Formula & Symmetry & System & Functional & Remark & Result \\
\hline
NaTlO2 & R-3m & at 300 kelvin & DFT-r2SCAN & - & grain-interior phonon thermal conductivity parallel to a at 100 nm grain size 5.1 W m-1 K-1; single-grain lattice thermal conductivity κl (b axis, 100 nm grain) 5.1 W m-1 K-1; intragranular κ_lat along the c axis (grain size 100 nm) 1.9 W m-1 K-1 \\
Sr3As4 & Fdd2 & electrons & r2SCAN with spin–orbit coupling & The undoped crystal's own electrons and holes change the coefficient by 10 μV/K or more up to 10¹⁹ per cm³ at 900 K, and the second set's often at heavier doping and lower temperature too. Those values hang on the gap, and on giving electrons and holes the same relaxation time. r2SCAN usually makes a gap too narrow. HSE06 gives these bands a gap of 1.12 eV & Seebeck coefficient at 600 K and a carrier concentration of 1e+18 cm⁻³ -603 μV/K; Seebeck coefficient at 600 K and a carrier concentration of 1e+19 cm⁻³ -408 μV/K; Seebeck coefficient at 600 K and a carrier concentration of 1e+20 cm⁻³ -223 μV/K; Seebeck coefficient at 600 K and a carrier concentration of 1e+21 cm⁻³ -79 μV/K \\
HfP2Se6 & R3 & - & r2SCAN+rVV10 & without LO-TO splitting & ω_max(Γ) 503 cm-1 \\
Cd2GeSiAs4 & I-4 & - & DFT-HSE06 & - & high-frequency relative permittivity 11.4; RI 3.38; birefringence Δn 0.023; reflectivity below the band gap 0.296; electronic contribution to the polarizability 36.0 Å³ per formula unit \\
HfTi2Pd4Sb4 & I-42m & - & DFT-r2SCAN & - & powder d_eff 44.4 pm/V; maximum SHG coefficient d for parallel pump and harmonic polarizations 60.6 pm/V; Miller δ 0.007 pm/V \\
HfSnO4 & Cmmm & electron carriers & r2SCAN with spin–orbit coupling & - & maximum PF/τ at 300 K 2.5 ×10¹⁰ W/(m K² s); maximum PF/τ at 600 K 6.9 ×10¹⁰ W/(m K² s); maximum PF/τ at 900 K 12 ×10¹⁰ W/(m K² s) \\
Sr4NiO6 & R-3c & - & r2SCAN+U & - & rms displacement of Sr along c at 298 K 0.077 angstrom; 298 K rms displacement ⟨u_⊥c²⟩^(1/2) of strontium atoms 0.078 angstrom; rms displacement of Ni along c at 298 K 0.057 angstrom; 298 K rms displacement ⟨u_⊥c²⟩^(1/2) of nickel atoms 0.060 angstrom; rms displacement of O along c at 298 K 0.079 angstrom; 298 K rms displacement ⟨u_⊥c²⟩^(1/2) of oxygen atoms 0.082 angstrom \\
AgCuIn2Te4 & I-42m & - & r2SCAN with spin–orbit coupling & The undoped crystal's own electrons and holes change the coefficient by 10 μV/K or more up to 10¹⁸ per cm³ at 300 K, up to 10¹⁹ at 600 K and up to 10²⁰ at 900 K, and the second set's often at heavier doping and lower temperature too. Those values, of which some even have their sign reversed, hang on the gap, and on giving electrons and holes the same relaxation time. r2SCAN usually makes a gap too narrow. HSE06 gives these bands a gap of 0.52 eV & intrinsic S at T = 300 K (DOS scattering model) -128 μV/K; intrinsic S at T = 600 K (DOS scattering model) -70 μV/K; intrinsic S at T = 900 K (DOS scattering model) -57 μV/K \\
Al4B6O15 & R3 & - & DFT-r2SCAN & - & phonon free energy Fph(50 K) 118 meV atom⁻¹; phonon free energy Fph(100 K) 118 meV atom⁻¹; phonon free energy Fph(200 K) 114 meV atom⁻¹; phonon free energy Fph(298 K) 107 meV atom⁻¹; phonon free energy Fph(600 K) 56 meV atom⁻¹; phonon free energy Fph(1000 K) -59 meV atom⁻¹ \\
Rb2Pd3S4 & Fddd & at 300 K & DFT-r2SCAN & - & phonon frequency below which 50% of the heat is carried 88 cm-1; phonon frequency below which 90% of the heat is carried 159 cm-1 \\
holmium(III) phosphate (HoPO4) & I4_1/amd & at 300 kelvin & DFT-r2SCAN & - & percentage ratio of third-order to harmonic forces under classical thermal sampling 13; percent of heat-carrying phonon scattering due to four-phonon processes 5; coherence contribution to lattice thermal conductivity in percent 2 \\
Co3(C2O4)(SeO3)2 & C2/m & - & r2SCAN+U & - & Co root mean square displacement (1D RMSD) at 298 K 0.090 angstrom; C root mean square displacement (1D RMSD) at 298 K 0.093 angstrom; Se root mean square displacement (1D RMSD) at 298 K 0.087 angstrom; O root mean square displacement (1D RMSD) at 298 K 0.106 angstrom \\